optB88-vdW//r2SCAN+rVV10 predicts that the reaction Ru(tmm)(CO)3 → Ru(tmm)(CO)2* + CO* (Ru(tmm)(CO)3 = tricarbonyl(trimethylenemethane)ruthenium) at a full inhibitor layer of butylphosphonic acid (bound by BuPO3H2 → PC4H10O3* + ½ H2; 5.7 per nm²), less one molecule per cell, on bare ruthenium(0001) (1.57 nm² of surface per supercell) (remark: not checked against measurements; from a constrained structure, not a true saddle; the inhibitors move aside, over an unknown barrier; the reference layer relaxed to a lower form) has a transition-state energy relative to the separated reactants of 3.24 eV, a transition-state energy relative to the adsorbed state of 3.85 eV and a TS energy on the inhibited surface relative to that on the uninhibited surface, each at its best site of 6.39 eV. r2SCAN+rVV10 gives the reaction HfCl4 → HfCl3* + Cl* at a full inhibitor layer of aniline (bound by aniline → C6H6N* + H*; 1.4 per nm²) on dried amorphous SiO2, with strained, exposed Si and 1.4 free OH per nm² (1.45 nm² cell) (remark: not checked against measurements; an unconfirmed saddle; one patch of a glass that a learned potential made; the slab has a lower form) a transition-state energy relative to the separated reactants of 0.12 eV, a transition-state energy relative to the adsorbed state of 1.32 eV and a TS energy on the inhibited surface relative to that on the uninhibited surface, each at its best site of 1.10 eV. r2SCAN+rVV10 gives the reaction N-H* + Hf(NMe2)4 → N-Hf(NMe2)3* + HNMe2 (Hf(NMe2)4 = tetrakis(dimethylamido)hafnium) at a full inhibitor layer of benzotriazole (bound by benzotriazole + NH2* → C6H4N3* + NH3; 3.4 per nm²), less one molecule per cell, on amorphous Si<sub>3</sub>N<sub>4</sub> surface with 4.3 NH<sub>2</sub> nm⁻² and 4.3 NH nm⁻² (1.16 nm² of surface per supercell) (remark: not checked against measurements; its edge-sharing tetrahedra may be unusually reactive; one patch of a glass that a learned potential made; the slab has a lower form) a transition-state energy relative to the separated reactants of 0.46 eV, a transition-state energy relative to the adsorbed state of 1.51 eV, a TS energy on the inhibited surface relative to that on the uninhibited surface, each at its best site of 1.38 eV, a ΔE<sub>rxn</sub> (separated reactants → adsorbed products) of 0.30 eV and a reaction energy including product desorption, relative to the separated reactants of -0.07 eV. r2SCAN+rVV10 predicts that the reaction O-H* + Ru(EtCp)2 → O-Ru(EtCp)* + EtCpH (Ru(EtCp)2 = bis(ethylcyclopentadienyl)ruthenium) at a full inhibitor layer of (dimethylamino)trimethylsilane (bound by SiMe3(NMe2) + H* → SiC3H9* + C2H7N; 2.5 per nm²) on amorphous HfO<sub>2</sub> with 6.7×10¹⁴ OH/cm² (1.19 nm² of surface per supercell) (remark: not checked against measurements; an unconfirmed saddle; one patch of a glass that a learned potential made) has a transition-state energy relative to the separated reactants of 2.22 eV, a transition-state energy relative to the adsorbed state of 3.11 eV and a TS energy on the inhibited surface relative to that on the uninhibited surface, each at its best site of 1.55 eV. rev-vdW-DF2 on r2SCAN+rVV10 geometries predicts that the reaction Si-H + H2O → Si-OH + H2 of one molecule with one Si-H bond in a-SiCN:H with 39 at.% H (modeled as Si<sub>36</sub>N<sub>22</sub>C<sub>28</sub>H<sub>54</sub>) (mean of representative bonds, n = 3) (remark: barely checked against measurements; the glass is a bond-switching model; probably about 0.2 eV too low, to judge by coupled cluster on molecules) has a transition-state energy relative to the gas-phase molecule and pristine glass of 1.46 eV and a ΔE‡ relative to the molecule's lowest minimum beside the bond of 1.88 eV. rev-vdW-DF2//r2SCAN+rVV10 predicts that the reaction O-H* + Ru(tmm)(CO)3 → O-Ru(CO)3(tmm·H)* (Ru(tmm)(CO)3 = tricarbonyl(trimethylenemethane)ruthenium) at a full inhibitor layer of (dimethylamino)trimethylsilane (bound by SiMe3(NMe2) + H* → SiC3H9* + C2H7N; 2.7 per nm²) on amorphous Al<sub>2</sub>O<sub>3</sub> with 7.2×10¹⁴ OH/cm² (1.11 nm² of surface per supercell) (remark: not checked against measurements; one patch of a glass that a learned potential made; the slab has a lower form) has a transition-state energy relative to the separated reactants of 2.35 eV, a transition-state energy relative to the adsorbed state of 2.92 eV, a TS energy on the inhibited surface relative to that on the uninhibited surface, each at its best site of 1.65 eV and a ΔE<sub>rxn</sub> (separated reactants → adsorbed products) of 1.56 eV. r2SCAN on r2SCAN+rVV10 geometries gives the reaction Zr-O + H2O → Zr-OH + H-O of one molecule with one Zr-O bond in Zr<sub>2</sub>Al<sub>2</sub>O<sub>7</sub> with an amorphous structure (one bond selected for low E<sub>TS</sub>, r = 2.18 Å, CN(attacked Zr) = 6 O, CN(leaving O) = 3 Zr, θ(Zr–O–Zr) = 104° and 133° relative to the bond) (remark: barely checked against measurements; a learned potential made the glass; other bonds change too; probably about 0.2 eV too low, to judge by coupled cluster on molecules; the search is unsure in glasses with a metal; the attacked bond doesn't fully break; a higher saddle may lie on the way) a transition-state energy relative to the gas-phase molecule and pristine glass of 0.20 eV. optB88-vdW//r2SCAN+rVV10 predicts that the reaction [C4H9S]* + AlEt3 → Et* + [C4H9S]AlEt2 (AlEt3 = triethylaluminium) at a full inhibitor layer of butanethiol (bound by BuSH → C4H9S* + ½ H2; 5.9 per nm²), less one molecule per cell, on bare molybdenum(110) (1.54 nm² of surface per supercell) (remark: not checked against measurements; a higher saddle may lie on the way; from a constrained structure, not a true saddle; the top may be a constrained point on the way into the layer) has a transition-state energy relative to the separated reactants of 1.62 eV.